Calculated properties

formula; space group; system; theory; remark; result; experimental value
ZnSiO₃; R3c; -; SevenNet-l3i5 (machine-learned potential); -; K0 230 GPa; ZnSiO3 (ilmenite): bulk modulus 216 GPa (K' assumed 4, static compression XRD)
TiNbRu₄Al₂; R3̄m; (112̄0) surface plane, 4.3-Å-thick slab; DFT (r2SCAN); doubtful: it includes the strain energy of another functional's geometry; specific surface energy 2.60 J/m²; -
InGaO₃; Cm; -; PBE0@PBE; -; theoretical band gap Eg 3.36 eV; InGaO3 (β-Ga2O3 type, C2/m): band gap 3.3 eV (approximate)
HfSeTe; -; sheet; DFT-PBEsol; -; vacuum work function 4.81 eV; -
AuCrV₂O₇; C2; -; DFT (LDA); -; largest atomic spin magnetic moment 2.434 μ_B; -
BiSbSe₂Te; C2/m; nanosheet, 2 monolayers; PBE+D3(BJ); -; energy of cleavage 0.42 J/m²; -
ordered In₀.₅Al₀.₅P; P3m1; (112̄0) surface plane, 18.0-Å-thick slab; HSE06@PBE; -; ionization energy 5.67 eV; -
In3GaP4; Cm; neutral Ga-on-P antisite (site 3 of 4), 32-atom cell; DFT-PBE; -; "average outward movement of the atoms coordinating the defect site 0.071 Å; greatest distance moved by any host atom 0.132 Å"; -
ω-WB₂; -; C_B (site 1 of 3), 1-in-32 replacement; PET-OMat-S (machine-learned potential); -; substitution energy E_sub 1.78 eV; -
BaCoO₂; P3₁21; -; DFT (LDA); -; net magnetic moment μ 0.75 μ_B/atom; -
rhombohedral graphite (C); R-3m; neutral C interstitial, 32-atom cell, from the pure elements; r2SCAN+rVV10; doubtful: it includes the strain energy of another functional's geometry; formation enthalpy 7.41 eV; -
α-CsCl; Pm-3m; (110) surface, 8.4 Å film; PBE+D4; -; ionization energy 5.36 eV; CsCl (Pm-3m): ionisation energy 7.71 eV (photoelectric threshold)
monoclinic InTaO₄; -; (001) surface plane, 10.4-Å-thick slab; r2SCAN+rVV10; -; specific surface energy 1.75 J/m²; -
BiSb₃S₂Te₄; Cm; V_Te (q = 0) (site 3 of 4), 30-atom cell, μi = μi(pure element); PBE+D3(BJ); -; formation enthalpy 1.64 eV; -
Zn₃Cd₂HgS₆; P1; -; Stillinger-Weber (force field); -; mean atomic volume 22.3 Å³ per atom; -
Cu3AgI4; P-43m; -; PBE0; -; theoretical band gap Eg 3.25 eV; -